DFT results

Calculations on CaMgGe [F$\bar{4}$3m] (-2% biaxial strain in the (111) plane) with GW (G0W0 from PBE) yield a calculated band-gap energy of 1.03 eV.